Calculated properties

Task: estimate the r2SCAN+rVV10 result for a C atom (in C5H6F3O2; bonded to 3 F and C) of reacted trifluoroacetylacetone (enol) (turned into C5H6F3O2 (with H from the slab, on Si)) on (2×1)-reconstructed Si(100) surface with each dimer atom capped by one H (coverage 0.85 per nm²) (remark: other products may be lower).
Answer: shortest bond length C-F 1.34 Å, longest bond length C-F 1.35 Å, bond length C-C 1.53 Å and height above the adsorbate-free surface's top heavy atom 2.9 Å

Task: estimate the PBEsol ΔSCF on r2SCAN+rVV10 geometries result for a surface Al atom (bonded to 5 O; 1.4 Å below the adsorbate-free surface's top heavy atom) beside intact adsorbed MoF6 on hydroxylated α-Al2O3(0001) surface with 15.3 bridging OH groups per nm² (coverage 0.73 per nm²) (remark: its lab check passed, but had no case like this; its calibration, in a metal, may not carry over; a bond of the surface opens).
Answer: core-level Al 2p3/2 binding energy (from the vacuum level of the adsorbate-free surface, calibrated to one measured line) 77.75 eV

Q: What does r2SCAN with half a core hole give for an O atom (neighbours Zn at 1.98 Å (which has 4 O), Zn at 1.99 Å (5 O), In at 2.04 Å (4 O), Zn at 2.18 Å (4 O); 3.21 Å from the defect) at an O vacancy (charge +2; the missing O was bonded to 2 In and 1 Ga; nearest metals Ga at 1.9 Å, In at 2.4 Å, In at 2.6 Å, Ga at 3.5 Å and Ga at 3.5 Å) in non-crystalline InGaZnO4 formed by cooling at 270 kelvin per picosecond (remark: such values missed their lab check; a learned potential made the glass)?
A: The shift of the onset of the O K-edge absorption (relative to the same atom without the defect) is -0.75 eV and the shift of the centroid of the O K-edge absorption (relative to the same atom without the defect) is -0.19 eV.

Q: What does a collision-limit estimate on PBE0-D3(BJ) give for the gas-phase reaction Ca(OH)2 → Ca(OH) + OH (remark: not checked against measurements)?
A: The log10 of an upper bound on the high-pressure rate constant in s⁻¹ (200 °C) is -30.7, the log10 of an upper bound on the high-pressure rate constant in s⁻¹ (300 °C) is -22.3 and the log10 of an upper bound on the high-pressure rate constant in s⁻¹ (400 °C) is -16.4.

Q: What does optB88-vdW//rev-vdW-DF2 give for the reaction Ir(MeCp)(chd)* + O* → Ir(cyclo[C(CH2)CHCHCHCH])(chd)* + OH* on Ir(111) (chd: 1,3-cyclohexadiene) (remark: this method puts whole depositions too far uphill)?
A: The reaction energy (each species adsorbed separately) is -2.37 eV.

Q: What does harmonic transition-state theory on rev-vdW-DF2 give for the elementary step AlH(CH3)2* → Al(CH3)2* + H* at the Al/Sc-terminated (111) surface of Al3Sc (remark: this method missed its lab check on barriers)?
A: The log10 of the forward rate constant in s⁻¹ (200 °C) is 12.8, the log10 of the forward rate constant in s⁻¹ (300 °C) is 12.8, the log10 of the forward rate constant in s⁻¹ (400 °C) is 12.8, the log10 of the backward rate constant in s⁻¹ (300 °C, per site at unit coverages) is 10.4 and the log10 of the reaction probability per collision from the gas (300 °C) is 0.0.

Q: What does DFT (r2SCAN) give for an O atom (bonded to 2 In, 1 Ga and 1 Zn; 3.23 Å from the defect) at interstitial H (charge +1; as a hydroxyl; nearest metals In at 2.5 Å, Zn at 2.7 Å, In at 2.8 Å, Ga at 2.9 Å and In at 3.1 Å) in amorphous In-Ga-Zn oxide (In:Ga:Zn = 2:1:2) (remark: not checked against measurements; a learned potential made the glass; without the cell's charged background, about 0.2 eV higher per unit of positive charge; with the core hole its sign may differ)?
A: The initial-state O 1s binding-energy shift (relative to its element's mean in the defect-free film) is 0.12 eV and the initial-state O 1s binding-energy shift (relative to the same atom without the defect) is 0.17 eV.

Q: What does r2SCAN+rVV10 give for the reaction [C4H9S]* + SiH2I2 → I* + [C4H9S]SiH2I at a full inhibitor layer of butanethiol (bound by BuSH → C4H9S* + ½ H2; 5.6 per nm²) on bare TiN(100) surface (1.78 nm² cell) (remark: an unconfirmed saddle; other bonds change too; the reference layer relaxed to a lower form)?
A: The reacting Si-S distance at the transition state is 2.79 Å, the reacting I-Ti distance at the transition state is 4.13 Å, the reacting Si-I distance at the transition state is 2.46 Å and the reacting S-Ti distance at the transition state is 2.50 Å.

Q: What does scalar-relativistic MP2 give for an isolated pair of neutral H and La atoms (lowest electronic state found, head-on collision, by centre-of-mass energy) (remark: not checked against measurements)?
A: The distance of closest approach (at 1 eV) is 1.344 Å, the distance of closest approach (at 3 eV) is 1.245 Å, the distance of closest approach (at 10 eV) is 1.051 Å, the distance of closest approach (at 30 eV) is 0.827 Å, the distance of closest approach (at 100 eV) is 0.576 Å and the distance of closest approach (at 300 eV) is 0.3734 Å.

Task: estimate the r2SCAN+rVV10 result for the reaction Cl* + H* → HCl(g) (recombinative desorption) at the two atoms of one dimer (Ge-Cl and Ge-H) on (001)-(2×1) surface of Ge, clean away from the reaction site (2.56 nm² cell).
Answer: Cl-H distance at the transition state (a bond that the reaction forms) 1.41 Å, Ge-H distance at the transition state (a bond that the reaction breaks) 2.07 Å, Ge-Cl distance at the transition state (a bond that the reaction breaks) 2.63 Å and lower bound on the transition state's imaginary frequency 111 cm-1

Task: estimate the r2SCAN+rVV10 result for rock salt GaN with Mg on 8.33% of the cation sites and Zr on 8.33% of the cation sites (stress-free, one quasi-random Ga40Mg4Zr4N48 cell).
Answer: volume per cation site 19.37 Å³

Q: What does PBEsol (partly with r2SCAN force constants) give for rutile GeO2?
A: The highest phonon frequency is 24.9 THz, the direction-averaged slow transverse sound speed is 4.20 km/s, the direction-averaged fast transverse sound speed is 5.38 km/s and the direction-averaged longitudinal sound speed is 8.66 km/s.

Q: What does DFT (r2SCAN) give for vacancy-mediated Ag diffusion on the Ti sublattice in Ti2CN in No. 141 (an ordered alloy) (remark: this method missed its lab check; diffusion in real samples may be far faster)?
A: The activation energy of diffusion with equilibrium vacancies (against bulk Ti) is 9.37 eV.

Task: estimate the transition-state theory on optB88-vdW//r2SCAN+rVV10 result for the reaction C4H9S* → C4H9* + S* at a full inhibitor layer of butanethiol (bound by BuSH → C4H9S* + ½ H2; 5.7 per nm²) on clean Ru(0001) (1.57 nm² cell) (remark: r2SCAN+rVV10 missed its lab check on layers' densities and losses).
Answer: Arrhenius activation energy of the forward reaction (250 °C) 0.68 eV, log10 of the rate constant of the forward reaction in s⁻¹ (250 °C) 6.5 and log10 of the forward rate per site in s⁻¹, ignoring the reverse reaction (250 °C) 6.5

Task: estimate the rev-vdW-DF2 result for the band of the antisymmetric C-H stretch of CH3 bonded to C (2 modes per cell) at the reacting site after the step O-H* + ZnEt2 → O-ZnEt* + C2H6 on hydroxylated monoclinic HfO2(-111), with 2.3 terminal OH and 2.3 bridging OH per nm² (1.3 nm² cell) (remark: such values missed their lab check in r2SCAN+rVV10; the product may have lower forms).
Answer: harmonic wavenumber (intensity-weighted mean) 2959 cm-1

Task: estimate the transition-state theory with Eckart tunneling on r2SCAN-D4//ωB97X-D3(BJ) result for PtCl2(CO)2 + HCl → PtHCl3(CO)2 (gas phase, oxidative addition) (remark: the same calculation in ωB97M-V missed its lab check on rates; may be far slower at low pressure).
Answer: log10 of the rate constant in cm³ molecule⁻¹ s⁻¹ (100 °C, high-pressure limit) -39.9, log10 of the rate constant in cm³ molecule⁻¹ s⁻¹ (200 °C, high-pressure limit) -34.3, log10 of the rate constant in cm³ molecule⁻¹ s⁻¹ (300 °C, high-pressure limit) -30.6 and log10 of the rate constant in cm³ molecule⁻¹ s⁻¹ (400 °C, high-pressure limit) -27.9

Q: What does r2SCAN+rVV10 give for the N adatom on hydroxylated monoclinic ZrO2(-111) with 4.5 bridging OH per nm² (coverage 0.75 per nm²)?
A: The net Bader charge on the adsorbate is -0.48 e, the vacuum level shift on adsorption is 0.04 eV and the magnitude of the adsorbate's Hirshfeld spin moment is 0.65 μB.

Task: estimate the ωB97M-V//r2SCAN+rVV10 with a CCSD(T) cluster correction result for the reaction H* + H* → H2(g) (recombinative desorption) at the two atoms of one dimer (Si-H and Ge-H) on Si(001)-(2×1):Cl surface, apart from the reacting sites (2.36 nm² cell) (remark: r2SCAN+rVV10 missed its lab check on barriers; a higher saddle may lie on the way; other bonds change too; the surface rearranged as it relaxed).
Answer: activation barrier 2.51 eV and reverse barrier (from the adsorbed products) 0.66 eV

Task: estimate the hybrid DFT (HSE06) result for a Si vacancy near the interface of HfO2/SiO2 on Si0.75Ge0.25(001) strained to Si (1.7 Å into the Si0.75Ge0.25 from interface 1, the upper (001) face of Si0.75Ge0.25 against SiO2, at a site bonded to 1 Ge + 3 Si, Fermi level at the VBM of Si0.75Ge0.25, against Si) (remark: one site in one model; a nearby site is lower; a lower state of another sort isn't counted; includes a wider rearrangement of the stack; not checked against measurements).
Answer: formation energy (charge 0) 3.28 eV

Q: What does r2SCAN+rVV10 give for a full inhibitor layer of (tert-butyl)(dimethylamino)dimethylsilane (bound by SiMe2(tBu)(NMe2) + H* → SiC6H15* + C2H7N) on amorphous SiO2 with 4.1 OH/nm² (1.45 nm² cell, 2.1 molecules per nm²) (remark: one patch of a glass that a learned potential made; the slab has a lower form)?
A: The mean length of the Si-O bonds to the surface is 1.68 Å, the mean Bader charge of a molecule's largest adsorbed fragment is 0.87 e and the change in the cell's dipole moment from the uninhibited surface (positive if its positive end points outward) is 0.33 e Å.

Q: What does B2GP-PLYP-D3(BJ)//ωB97X-D3(BJ) give for the gas-phase dissociative electron attachment e⁻ + GaMe(NMe2)2 → GaMe(NMe2)⁻ + NMe2 (remark: not checked against measurements)?
A: The thermochemical threshold energy at 0 K is 2.05 eV.

Task: estimate the LC-ωPBE-D3(BJ)/SMD//B3LYP-D4 result for HF-induced scission of the Ge–O linkage of GeH3-OH in the aqueous phase (3 further explicit waters, etchant at 1 mol/L, associative path) (remark: this method missed its lab check; in ωB97M-V/SMD it lies below a neighboring minimum, so is no barrier from that side).
Answer: Gibbs energy of the first transition state relative to the separated reactants (Ge-F forms and 2 H transfers, 25 °C) 64.0 kJ/mol and Gibbs energy of the second transition state relative to the separated reactants (2 H transfers, 25 °C) 63.6 kJ/mol

Task: estimate the ωB97M-V//ωB97X-D3(BJ) result for gas-phase negative ion formation via e⁻ + PHF2 → PHF⁻ + F (remark: not checked against measurements).
Answer: thermochemical threshold energy at 0 K 4.20 eV

Task: estimate the scalar-relativistic r2SCAN result for an isolated pair of neutral Au and Bi atoms (lowest electronic state found, relative to the separate atoms) (remark: not checked against measurements).
Answer: interaction energy (0.45 Å apart) 8438.5 eV, interaction energy (0.5 Å apart) 5899.0 eV, interaction energy (0.6 Å apart) 3139.3 eV, interaction energy (0.7 Å apart) 1794.2 eV, interaction energy (0.8 Å apart) 1064.2 eV and interaction energy (0.9 Å apart) 652.5 eV